Relaxed structures from a DFT study of Si on C's site at the C core of the Lomer edge dislocation in SiC (F-43m)

They can include metastable forms and reference structures, such as a clean host or a free molecule. Learned potentials proposed many of the starting structures, and made any amorphous part.

The defect in the dipole's cell (C279Si281), relaxed in r2SCAN:
560
Lattice="15.3561 -15.482 -1.5404 15.3562 15.482 1.5401 0 0 12.3218" pbc="T T T"
Si 15.322 -13.815 0
C 16.973 -12.723 0
C 13.928 -12.641 0
Si 15.748 -9.394 0
Si 18.825 -9.447 -0.001
Si 12.739 -9.314 0
Si 9.728 -9.203 0
C 20.426 -8.362 -0.002
C 14.277 -8.262 0
C 17.312 -8.306 -0.001
C 8.186 -8.192 0
C 11.27 -8.204 0
Si 6.649 -5.161 0
Si 9.724 -5.161 0
Si 12.732 -5.071 0
Si 15.725 -4.99 -0.001
Si 18.806 -4.957 -0.003
Si 21.934 -4.919 -0.02
Si 25.114 -4.896 0
C 8.186 -4.176 0
C 5.179 -4.058 0
C 11.194 -4.058 0
C 14.159 -3.906 0
C 17.205 -3.862 0
C 20.316 -3.802 -0.002
C 26.783 -3.847 -0.034
C 23.481 -3.748 -0.027
Si 7.039 -1.04 0
Si 9.337 -1.04 0
Si 4.181 -0.677 0
Si 12.196 -0.678 0
Si 1.135 -0.58 0
Si 15.246 -0.583 0
Si 18.347 -0.515 -0.001
Si 28.752 -0.51 -0.007
Si 21.541 -0.364 -0.002
C 15.079 -14.9 1.541
Si 14.08 -11.554 1.542
Si 17.125 -11.631 1.541
C 18.759 -10.563 1.54
C 15.668 -10.485 1.541
C 12.681 -10.367 1.541
Si 8.186 -7.181 1.54
Si 11.271 -7.184 1.54
Si 14.285 -7.194 1.54
Si 17.32 -7.195 1.54
Si 20.425 -7.216 1.54
Si 23.536 -7.218 1.54
C 6.639 -6.175 1.54
C 9.733 -6.175 1.54
C 12.776 -6.117 1.54
C 15.784 -6.082 1.54
C 18.859 -6.081 1.54
C 21.973 -6.054 1.54
Si 8.188 -3.174 1.54
Si 5.255 -3.016 1.54
Si 11.121 -3.016 1.54
Si 14.032 -2.822 1.54
Si 17.072 -2.76 1.54
Si 27.001 -2.796 1.54
Si 20.183 -2.677 1.54
Si 23.27 -2.661 1.54
C 6.774 -2.048 1.54
C 9.602 -2.048 1.54
C 3.938 -1.757 1.54
C 12.44 -1.758 1.54
C 15.451 -1.67 1.54
C 18.523 -1.613 1.54
C 28.588 -1.609 1.54
C 21.661 -1.499 1.54
Si 25.213 -1.499 1.54
Si 6.236 1.434 1.54
Si 10.14 1.433 1.54
Si 3.051 1.599 1.54
Si 13.327 1.596 1.54
Si 16.417 1.661 1.54
Si 19.44 1.757 1.54
Si 27.666 1.782 1.54
Si 22.262 2.089 1.54
Si 24.838 2.102 1.54
C 8.187 2.406 1.54
C 4.781 2.654 1.54
C 11.595 2.652 1.54
C 14.763 2.754 1.54
C 17.817 2.827 1.54
C 20.704 3.046 1.54
C 26.393 3.06 1.54
C 23.542 3.334 1.54
Si 6.619 5.939 1.54
Si 9.752 5.939 1.54
Si 12.905 6.033 1.54
Si 15.987 6.079 1.54
Si 18.994 6.161 1.54
Si 21.999 6.279 1.54
C 8.185 7.103 1.54
C 11.299 7.121 1.54
C 14.422 7.168 1.539
C 17.455 7.214 1.54
C 20.458 7.277 1.54
Si 18.998 10.41 1.54
Si 12.93 10.497 1.521
Si 16.006 10.487 1.539
C 14.525 11.615 1.539
C 17.57 11.575 1.54
Si 15.321 -13.814 3.083
C 16.972 -12.723 3.081
C 13.932 -12.633 3.089
Si 15.748 -9.394 3.081
Si 18.825 -9.447 3.081
Si 12.739 -9.313 3.081
Si 9.728 -9.201 3.081
C 20.426 -8.362 3.082
C 14.277 -8.261 3.081
C 17.312 -8.305 3.081
C 8.185 -8.191 3.081
C 11.27 -8.203 3.081
Si 6.648 -5.16 3.08
Si 9.724 -5.16 3.08
Si 12.732 -5.071 3.08
Si 15.725 -4.99 3.081
Si 18.806 -4.957 3.083
Si 21.934 -4.919 3.101
Si 25.114 -4.896 3.08
C 8.186 -4.176 3.08
C 5.178 -4.058 3.08
C 11.194 -4.058 3.08
C 14.16 -3.906 3.08
C 17.205 -3.862 3.081
C 20.317 -3.802 3.083
C 26.783 -3.847 3.114
C 23.481 -3.748 3.108
Si 7.038 -1.04 3.081
Si 9.337 -1.04 3.081
Si 4.181 -0.677 3.081
Si 12.196 -0.678 3.081
Si 1.135 -0.58 3.081
Si 15.246 -0.583 3.081
Si 18.347 -0.515 3.081
Si 28.753 -0.51 3.087
Si 21.541 -0.364 3.083
C 5.899 0.377 3.081
C 10.477 0.375 3.081
C 2.804 0.516 3.081
C 13.574 0.514 3.081
C 16.661 0.575 3.081
C 19.759 0.672 3.081
C 27.379 0.722 3.114
C 22.734 1.073 3.087
C 24.369 1.145 3.117
Si 8.187 3.573 3.081
Si 4.907 3.759 3.081
Si 11.468 3.757 3.081
Si 14.609 3.847 3.081
Si 17.659 3.915 3.081
Si 20.609 4.101 3.081
Si 26.482 4.11 3.082
Si 23.54 4.297 3.083
C 6.595 4.778 3.081
C 9.778 4.778 3.081
C 12.972 4.916 3.081
C 16.069 4.987 3.081
C 19.054 5.106 3.08
C 22.009 5.276 3.08
C 25.074 5.275 3.081
Si 11.298 8.269 3.081
Si 14.412 8.277 3.081
Si 17.446 8.283 3.08
Si 20.457 8.297 3.08
C 9.739 9.435 3.081
C 12.872 9.391 3.081
C 15.946 9.394 3.081
C 18.953 9.364 3.08
Si 14.675 12.72 3.081
Si 17.704 12.66 3.08
C 16.29 13.814 3.08
Si 25.615 -0.217 3.266
C 15.069 -14.903 4.621
Si 17.124 -11.63 4.622
Si 14.082 -11.55 4.626
C 18.759 -10.563 4.622
C 15.67 -10.482 4.623
C 12.682 -10.363 4.624
Si 8.185 -7.179 4.62
Si 11.272 -7.182 4.62
Si 14.286 -7.193 4.621
Si 17.322 -7.194 4.622
Si 20.425 -7.219 4.627
Si 23.539 -7.219 4.624
C 6.638 -6.174 4.62
C 9.733 -6.174 4.62
C 12.777 -6.116 4.621
C 15.786 -6.082 4.621
C 18.861 -6.081 4.623
C 21.971 -6.062 4.633
Si 8.186 -3.174 4.621
Si 5.25 -3.016 4.621
Si 11.123 -3.016 4.621
Si 14.039 -2.822 4.621
Si 17.092 -2.76 4.621
Si 20.249 -2.671 4.62
Si 26.84 -2.671 4.627
Si 23.529 -2.542 4.623
C 6.771 -2.049 4.621
C 9.602 -2.049 4.621
C 3.93 -1.758 4.621
C 12.444 -1.759 4.621
C 15.462 -1.671 4.621
C 18.556 -1.612 4.621
C 28.534 -1.61 4.621
C 21.766 -1.482 4.621
Si 6.235 1.434 4.621
Si 10.14 1.433 4.621
Si 3.05 1.598 4.622
Si 13.327 1.596 4.621
Si 16.417 1.66 4.621
Si 19.438 1.759 4.622
Si 27.675 1.793 4.643
Si 22.254 2.093 4.625
Si 24.827 2.138 4.647
C 8.187 2.406 4.621
C 4.78 2.654 4.621
C 11.595 2.652 4.621
C 14.763 2.754 4.621
C 17.815 2.827 4.621
C 20.698 3.051 4.623
C 26.395 3.069 4.63
C 23.527 3.352 4.636
Si 6.619 5.939 4.622
Si 9.752 5.939 4.621
Si 12.905 6.033 4.621
Si 15.987 6.079 4.621
Si 18.994 6.162 4.621
Si 21.998 6.28 4.621
C 8.185 7.103 4.622
C 11.299 7.121 4.622
C 14.421 7.168 4.622
C 17.455 7.215 4.621
C 20.457 7.278 4.62
Si 18.997 10.41 4.621
Si 12.93 10.497 4.641
Si 16.006 10.487 4.622
C 14.525 11.615 4.622
C 17.57 11.575 4.621
C 25.334 -1.471 4.685
Si 15.315 -13.816 6.161
C 16.969 -12.724 6.161
C 13.921 -12.642 6.161
Si 15.751 -9.391 6.162
Si 18.825 -9.447 6.163
Si 12.74 -9.308 6.161
Si 9.728 -9.194 6.161
C 20.427 -8.364 6.165
C 14.279 -8.258 6.161
C 17.315 -8.304 6.162
C 8.184 -8.187 6.161
C 11.271 -8.199 6.161
Si 6.647 -5.16 6.161
Si 9.725 -5.16 6.161
Si 12.734 -5.07 6.161
Si 15.731 -4.988 6.161
Si 18.819 -4.951 6.161
Si 21.962 -4.889 6.163
Si 25.121 -4.886 6.161
C 8.186 -4.176 6.161
C 5.176 -4.058 6.161
C 11.196 -4.058 6.161
C 14.164 -3.906 6.161
C 17.214 -3.861 6.161
C 20.338 -3.794 6.161
C 26.75 -3.799 6.164
C 23.542 -3.698 6.162
Si 7.037 -1.04 6.161
Si 9.336 -1.04 6.161
Si 4.176 -0.678 6.161
Si 12.197 -0.678 6.161
Si 1.125 -0.582 6.161
Si 15.25 -0.584 6.161
Si 18.356 -0.516 6.161
Si 28.734 -0.511 6.162
Si 21.553 -0.362 6.162
Si 25.539 -0.36 6.192
C 5.896 0.376 6.161
C 10.478 0.375 6.161
C 2.799 0.515 6.161
C 13.576 0.513 6.161
C 16.665 0.574 6.161
C 19.763 0.672 6.161
C 27.335 0.686 6.167
C 22.728 1.073 6.163
C 24.368 1.082 6.166
Si 8.187 3.573 6.161
Si 4.907 3.758 6.162
Si 11.468 3.757 6.161
Si 14.609 3.846 6.161
Si 17.658 3.915 6.162
Si 20.607 4.104 6.162
Si 26.482 4.118 6.167
Si 23.535 4.31 6.17
C 6.595 4.778 6.162
C 9.778 4.777 6.161
C 12.972 4.916 6.162
C 16.068 4.987 6.162
C 19.052 5.108 6.162
C 22.004 5.283 6.166
C 25.073 5.282 6.164
Si 11.297 8.267 6.164
Si 14.414 8.273 6.167
Si 17.445 8.283 6.162
Si 20.455 8.299 6.16
C 9.739 9.436 6.164
C 12.876 9.38 6.174
C 15.945 9.394 6.163
C 18.951 9.365 6.161
Si 14.638 12.72 6.161
Si 17.691 12.66 6.161
C 16.269 13.813 6.161
C 15.069 -14.903 7.701
Si 14.082 -11.55 7.696
Si 17.124 -11.631 7.7
C 18.758 -10.566 7.701
C 15.669 -10.483 7.699
C 12.682 -10.363 7.699
Si 8.185 -7.178 7.702
Si 11.272 -7.182 7.702
Si 14.288 -7.192 7.702
Si 17.325 -7.193 7.701
Si 20.432 -7.211 7.701
Si 23.543 -7.215 7.701
C 6.638 -6.173 7.702
C 9.733 -6.173 7.702
C 12.778 -6.115 7.702
C 15.789 -6.081 7.702
C 18.867 -6.077 7.701
C 21.986 -6.043 7.701
Si 8.186 -3.174 7.701
Si 5.249 -3.016 7.702
Si 11.124 -3.016 7.701
Si 14.04 -2.821 7.701
Si 17.096 -2.759 7.701
Si 20.257 -2.668 7.701
Si 26.83 -2.67 7.701
Si 23.544 -2.54 7.701
C 6.77 -2.049 7.701
C 9.602 -2.049 7.701
C 3.928 -1.759 7.701
C 12.445 -1.759 7.701
C 15.465 -1.671 7.701
C 18.56 -1.613 7.701
C 28.527 -1.611 7.701
C 21.772 -1.481 7.701
C 25.314 -1.48 7.701
Si 6.234 1.433 7.701
Si 10.141 1.432 7.701
Si 3.047 1.597 7.701
Si 13.328 1.595 7.701
Si 16.419 1.659 7.701
Si 19.441 1.758 7.701
Si 27.655 1.771 7.701
Si 22.256 2.091 7.701
Si 24.833 2.103 7.701
C 8.187 2.405 7.701
C 4.779 2.653 7.701
C 11.596 2.651 7.701
C 14.764 2.753 7.701
C 17.817 2.827 7.701
C 20.701 3.05 7.701
C 26.39 3.061 7.701
C 23.54 3.334 7.701
Si 6.62 5.938 7.703
Si 9.752 5.938 7.703
Si 12.905 6.032 7.702
Si 15.987 6.078 7.703
Si 18.992 6.164 7.702
Si 21.994 6.288 7.701
C 8.186 7.101 7.703
C 11.299 7.12 7.703
C 14.422 7.165 7.705
C 17.453 7.215 7.702
C 20.453 7.283 7.702
Si 18.994 10.411 7.701
Si 12.913 10.523 7.704
Si 15.999 10.49 7.702
C 14.516 11.618 7.702
C 17.565 11.576 7.701
Si 15.321 -13.814 9.239
C 16.972 -12.724 9.241
C 13.932 -12.633 9.233
Si 15.749 -9.394 9.24
Si 18.825 -9.448 9.239
Si 12.739 -9.313 9.241
Si 9.728 -9.201 9.241
C 20.427 -8.364 9.238
C 14.278 -8.261 9.241
C 17.313 -8.305 9.24
C 8.185 -8.191 9.242
C 11.27 -8.203 9.241
Si 6.647 -5.16 9.242
Si 9.725 -5.16 9.242
Si 12.734 -5.07 9.242
Si 15.731 -4.988 9.242
Si 18.819 -4.951 9.241
Si 21.962 -4.889 9.24
Si 25.121 -4.886 9.241
C 8.186 -4.176 9.242
C 5.176 -4.058 9.242
C 11.196 -4.058 9.242
C 14.164 -3.906 9.242
C 17.214 -3.861 9.242
C 20.338 -3.794 9.241
C 26.75 -3.799 9.238
C 23.542 -3.698 9.24
Si 7.037 -1.04 9.241
Si 9.336 -1.04 9.241
Si 4.176 -0.678 9.242
Si 12.197 -0.678 9.241
Si 1.125 -0.582 9.242
Si 15.25 -0.584 9.241
Si 18.356 -0.516 9.241
Si 28.734 -0.511 9.24
Si 21.553 -0.362 9.241
Si 25.539 -0.36 9.211
C 5.896 0.376 9.242
C 10.478 0.375 9.242
C 2.799 0.515 9.242
C 13.576 0.513 9.241
C 16.665 0.574 9.241
C 19.763 0.672 9.242
C 27.335 0.686 9.235
C 22.728 1.073 9.24
C 24.368 1.082 9.237
Si 8.187 3.572 9.241
Si 4.906 3.757 9.241
Si 11.468 3.756 9.241
Si 14.609 3.845 9.241
Si 17.659 3.914 9.241
Si 20.607 4.104 9.24
Si 26.482 4.118 9.235
Si 23.535 4.31 9.232
C 6.595 4.776 9.241
C 9.778 4.775 9.242
C 12.972 4.914 9.241
C 16.07 4.985 9.241
C 19.052 5.108 9.241
C 22.004 5.283 9.237
C 25.073 5.282 9.238
Si 11.296 8.271 9.242
Si 14.408 8.28 9.242
Si 17.443 8.284 9.242
Si 20.455 8.299 9.243
C 9.742 9.439 9.242
C 12.866 9.397 9.242
C 15.942 9.396 9.242
C 18.95 9.366 9.242
Si 14.633 12.722 9.242
Si 17.688 12.66 9.242
C 16.265 13.812 9.241
C 25.334 -1.471 10.717
C 15.078 -14.901 10.781
Si 14.081 -11.554 10.779
Si 17.125 -11.631 10.781
C 18.759 -10.564 10.781
C 15.668 -10.485 10.781
C 12.681 -10.367 10.781
Si 8.186 -7.181 10.782
Si 11.271 -7.184 10.782
Si 14.286 -7.194 10.781
Si 17.321 -7.195 10.78
Si 20.425 -7.219 10.775
Si 23.539 -7.219 10.778
C 6.639 -6.175 10.782
C 9.733 -6.175 10.782
C 12.776 -6.117 10.782
C 15.785 -6.082 10.781
C 18.861 -6.082 10.779
C 21.971 -6.062 10.769
Si 8.187 -3.174 10.782
Si 5.25 -3.016 10.782
Si 11.123 -3.016 10.782
Si 14.039 -2.821 10.782
Si 17.092 -2.76 10.782
Si 20.249 -2.671 10.782
Si 26.84 -2.671 10.775
Si 23.529 -2.542 10.779
C 6.771 -2.048 10.782
C 9.602 -2.049 10.782
C 3.93 -1.758 10.782
C 12.444 -1.759 10.782
C 15.462 -1.671 10.782
C 18.556 -1.612 10.782
C 28.534 -1.61 10.781
C 21.766 -1.482 10.782
Si 6.235 1.433 10.781
Si 10.14 1.432 10.782
Si 3.05 1.598 10.781
Si 13.327 1.595 10.782
Si 16.417 1.66 10.781
Si 19.438 1.758 10.781
Si 27.675 1.793 10.759
Si 22.254 2.093 10.778
Si 24.827 2.138 10.755
C 8.187 2.405 10.782
C 4.78 2.653 10.782
C 11.595 2.651 10.782
C 14.763 2.753 10.782
C 17.816 2.827 10.782
C 20.698 3.05 10.78
C 26.395 3.068 10.772
C 23.527 3.351 10.767
Si 6.62 5.938 10.78
Si 9.752 5.938 10.781
Si 12.905 6.032 10.781
Si 15.987 6.077 10.78
Si 18.994 6.162 10.782
Si 21.998 6.28 10.781
C 8.186 7.101 10.78
C 11.299 7.119 10.78
C 14.423 7.165 10.778
C 17.455 7.214 10.781
C 20.457 7.278 10.782
Si 18.994 10.411 10.782
Si 12.913 10.523 10.779
Si 15.999 10.49 10.782
C 14.516 11.618 10.782
C 17.565 11.576 10.782
Si 25.615 -0.217 12.136
C 5.899 0.377 12.322
C 10.477 0.375 12.322
C 2.804 0.516 12.322
C 13.574 0.514 12.322
C 16.661 0.575 12.322
C 19.759 0.672 12.321
C 27.379 0.722 12.288
C 22.734 1.072 12.315
C 24.369 1.145 12.285
Si 8.187 3.573 12.322
Si 4.907 3.759 12.322
Si 11.468 3.757 12.322
Si 14.609 3.846 12.322
Si 17.659 3.915 12.322
Si 20.609 4.1 12.322
Si 26.482 4.11 12.32
Si 23.54 4.297 12.319
C 6.595 4.778 12.321
C 9.778 4.777 12.322
C 12.972 4.916 12.322
C 16.069 4.987 12.322
C 19.054 5.106 12.322
C 22.009 5.276 12.322
C 25.074 5.275 12.321
Si 11.297 8.267 12.319
Si 14.414 8.273 12.316
Si 17.446 8.283 12.321
Si 20.457 8.297 12.322
C 9.739 9.436 12.319
C 12.876 9.38 12.309
C 15.946 9.394 12.32
C 18.953 9.364 12.322
Si 14.638 12.721 12.322
Si 17.691 12.66 12.322
C 16.269 13.813 12.322
